At the r2SCAN+rVV10 level, polar orthorhombic (Pca21) Hf0.5Zr0.5O2 with Gd on 6.25% of the cation sites and compensating vacancies on 1.56% of the O sites ((111) film at +3% biaxial strain, one quasi-random Hf15Zr15Gd2O63 cell) shows a mean Born effective charge on Gd atoms of 4.01 e, a mean Born effective charge on Hf atoms of 5.22 e, a mean Born effective charge on Zr atoms of 5.29 e and a mean Born effective charge on O atoms of -2.63 e.

According to RPBE//rev-vdW-DF2, the reaction of adsorbed Rh(CH₂CHCH₂)₃ with adsorbed H to give adsorbed Rh(CH₂CHCH₂)₂ and adsorbed CH₃CHCH₂ on Rh(111) pre-covered with 5.1 H atoms per nm² (cell cross-section 1.57 nm^2) (remark: a lower path, on which other bonds change too, may exist; only an estimate, as no saddle converged; the clean surface's cell may differ in width; the clean surface's value is doubtful) has a transition-state energy relative to that on the clean surface, both referenced to the gas phase of 0.09 eV.

According to r2SCAN, an O atom (bonded to 1 In, 1 Ga and 1 Zn; to 2 In, 1 Ga and 1 Zn without the defect; 2.70 Å from the defect) at an O vacancy holding one H (charge -1; as H on metal; the missing O was bonded to 2 In and 2 Zn; nearest metals In at 2.1 Å, Zn at 2.2 Å, Zn at 2.3 Å, In at 2.4 Å and In at 2.8 Å) in amorphous In-Ga-Zn oxide (In:Ga:Zn = 4:2:3) (remark: not checked against measurements; a learned potential made the glass; it may ionize in a larger cell; metals trap two of the electrons, and in HSE06 such forms are almost never as stable as charge +1; without the cell's charged background, about 0.2 eV higher per unit of positive charge; with the core hole its sign may differ) has an initial-state chemical shift of the O 1s binding energy from its mean in the defect-free film of 0.30 eV and an initial-state ΔBE(O 1s) vs. the same atom without the defect of -0.12 eV.

According to r2SCAN, an O atom (bonded to 2 Ga and 1 Zn; 3.45 Å from the defect) at an O vacancy (charge +2; the missing O was bonded to 1 In and 2 Zn; nearest metals In at 2.3 Å, Zn at 2.6 Å, Zn at 2.9 Å, Zn at 2.9 Å and Zn at 3.1 Å) in amorphous In-Ga-Zn oxide (In:Ga:Zn = 1:3:6) (remark: not checked against measurements; a learned potential made the glass; without the cell's charged background, about 0.2 eV higher per unit of positive charge; with the core hole its sign may differ) has an initial-state chemical shift of the O 1s binding energy from its mean in the defect-free film of -0.03 eV and an initial-state ΔBE(O 1s) vs. the same atom without the defect of -0.20 eV.

According to PBEsol, the C11b MoSi2(110) / 7.1 N atoms per nm² / C11b MoSi2(110) junction (listed from the bottom up, close-packed rows parallel) (remark: the same calculation in r2SCAN missed its lab check; an idealized interface) has a work of separation along the weakest cleavage plane of 3.02 J/m².

At the r2SCAN level, an O atom (bonded to 4 In; 3.53 Å from the defect) at an O vacancy (charge +2; the missing O was bonded to 4 In; nearest metals In at 1.9 Å, In at 2.3 Å, In at 2.6 Å, In at 2.8 Å and In at 3.0 Å) in a-In₂O₃ (remark: not checked against measurements; a learned potential made the glass; without the cell's charged background, about 0.2 eV higher per unit of positive charge; with the core hole its sign may differ) shows an initial-state chemical shift of the O 1s binding energy from its mean in the defect-free film of 0.07 eV and an initial-state ΔBE(O 1s) vs. the same atom without the defect of -0.03 eV.

At the LDA level, anatase-phase TiO₂ in which 1 La and 1 Ta replace Ti atoms in a cell of 16 formula units (lowest-energy configuration found, relaxed to zero stress, space group C2, parent anatase axes with a ≤ b, single domain at 0 K and constant strain) (remark: the same calculation in r2SCAN+rVV10 missed its lab check; the cell is polar, so this may be a frozen ferroelectric's response) shows an orientationally averaged static dielectric constant of 32.9, a static εr (E ∥ a) of 38.3, a static εr along b of 38.3 and a static relative permittivity along the c axis of 22.0.

At the r2SCAN on r2SCAN+rVV10 geometries level, reacted CoCp2 (split into C10H8Co (on Ru) and 2 × H (on Ru)) on clean RuAl(110) (at a coverage of 1.00/nm²) (remark: other products may be lower) shows a work function Φ of the adsorbate/substrate system of 3.19 eV.

At the rev-vdW-DF2 level, the band of the N-C stretch of CH3 bonded to N (mixed with the C-C stretch of CH3 bonded to C; the lower in wavenumber of 2 such; 3 modes per cell) at the reacting site after the step O-H* + Hf(NEtMe)4 → O-Hf(NEtMe)3* + HNEtMe on Si(100)-(2×1) surface made up of H–Si–Si–OH dimers with all OH groups on one side of the row (supercell cross-section 1.2 nm²) (remark: the product may have lower forms) shows an intensity-weighted centroid of the harmonic frequencies of 983 1/cm.

According to HSE06 on r2SCAN geometries, an O atom (bonded to 3 In and 1 Zn at 1.96 to 2.18 Å) in amorphous In-Ga-Zn oxide (In:Ga:Zn = 10:1:1) (defect-free, quenched sample 1) (remark: such values missed their lab check; a learned potential made the glass) has a ¹⁷O quadrupolar coupling constant C_Q of 1.30 MHz.

According to r2SCAN+rVV10, the band of the bend of OH bonded to Si (mixed with the motion of the slab's own bonds; one mode per cell) at the reacting site before the step O-MoCl4* + H2O → O-MoCl3(OH)* + HCl (earlier: MoCl5 binds at O-H and loses Cl as HCl) on (101) surface of α-cristobalite SiO₂ with 4.9 Q³ silanols/nm² (supercell cross-section 1.6 nm²) (remark: not checked against measurements) has an out-of-plane IR intensity per cell of 1.4 km/mol.

At the HSE06-D3(BJ)//r2SCAN+rVV10 level, the reaction O-H* + ZrCl4 → O-ZrCl3* + HCl on a-HfO₂ with a surface OH coverage of 6.7 per nm² (simulation cell cross-section 1.19 nm²) (remark: r2SCAN+rVV10 missed its lab check on barriers; includes a surface proton's move; one patch of a glass that a learned potential made) shows a ΔE‡ (from the adsorbed state) of 1.06 eV.